Computed values

Within GGA-PBEsol, TlSbTeO6 (P312) (+2% biaxial strain in the (0001) plane) is found to have a strain-induced change in total energy of 9.168 meV/atom and an avg. in-plane stress (+ = tension) of 4.363 GPa. γ-trigermanium tetranitride (Fd-3m) (uniaxial strain ε = +1.5% along [111]) was studied in r²SCAN, where its strain-induced change in total energy equals 3.751 meV/atom and its stress along the uniaxial loading direction (positive for tension) equals 8.041 GPa. Within vdW-DF2, trigonal Mg3Cd3Se5Te (P3m1) (uniaxial strain ε = -0.8% along [0001]) is found to have a strain-induced change in total energy of 0.353 meV/atom and a stress along the uniaxial loading direction (positive for tension) of -0.426 GPa. Within PBEsol+D3(BJ), MgO2 (Pa-3) (-1% biaxial strain in the (001) plane) is found to have a strain-induced change in total energy of 1.782 meV/atom and an avg. in-plane stress (+ = tension) of -3.134 GPa. NaZn2GaO4 (I-42m) (+2% biaxial strain in the (110) plane) was studied in DFT-LDA, where its strain-induced change in total energy equals 4.477 meV/atom and its avg. in-plane stress (+ = tension) equals 3.125 GPa. Within r²SCAN, hexagonal ordered Mg0.75Zn0.25O (P-6m2) ((0001) biaxial strain, ε∥ = +1.5%, ε⊥ = 0) is found to have a strain-induced change in total energy of 4.630 meV/atom and an avg. in-plane stress (+ = tension) of 4.589 GPa. Within GFN1-xTB (tight binding), Ti6SeO5 (P-62m) (-2% biaxial strain in the (10-10) plane) is found to have a strain-induced change in total energy of 8.773 meV/atom and an avg. in-plane stress (+ = tension) of -6.230 GPa. stannite Cu2ZnSiTe4 (I-42m) (+2.4% biaxial strain in the (100) plane) was studied in GGA-PBEsol, where its strain-induced change in total energy equals 6.631 meV/atom and its avg. in-plane stress (+ = tension) equals 1.666 GPa. Within PET-OMat-S+D3(BJ) (machine-learned potential), trigonal Hf4TiS6Se4 (P3m1) (uniaxial strain ε = +1% along [1-100]) is found to have a strain-induced change in total energy of 0.804 meV/atom and a stress along the uniaxial loading direction (positive for tension) of 1.151 GPa. Within r²SCAN, Cd4SSe2Te (R3m) (-1% biaxial strain in the (10-10) plane) is found to have a strain-induced change in total energy of 1.277 meV/atom and an avg. in-plane stress (+ = tension) of -0.699 GPa. orthorhombic ordered Ba0.5Sr0.5O2 (Cmmm) (-1% biaxial strain parallel to (100)) was studied in r²SCAN, where its strain-induced change in total energy equals 1.743 meV/atom and its avg. in-plane stress (+ = tension) equals -1.837 GPa. Within GGA-PBEsol, cubic Ge2SiN4 (Fd-3m) (+3% biaxial strain parallel to (111)) is found to have a strain-induced change in total energy of 32.34 meV/atom and an avg. in-plane stress (+ = tension) of 17.31 GPa. orthorhombic ordered In0.8Al0.2N (Imm2) (uniaxial strain ε = +2.4% along [010]) was studied in GFN1-xTB (tight binding), where its strain-induced change in total energy equals 2.950 meV/atom and its stress along the uniaxial loading direction (positive for tension) equals 2.412 GPa. Within DFT-LDA, tetragonal Ag2CdSiSe4 (I-42m) (uniaxial strain ε = +1% along [001]) is found to have a strain-induced change in total energy of 0.224 meV/atom and a stress along the uniaxial loading direction (positive for tension) of 0.319 GPa. rhombohedral MgHg3S2Te2 (R3m) (+1% biaxial strain parallel to (0001)) was studied in r²SCAN, where its strain-induced change in total energy equals 1.442 meV/atom and its avg. in-plane stress (+ = tension) equals 0.759 GPa. Within PET-OMat-S (machine-learned potential), zinc-blende BeSe (F-43m) (+1% biaxial strain in the (001) plane) is found to have a strain-induced change in total energy of 1.375 meV/atom and an avg. in-plane stress (+ = tension) of 1.296 GPa.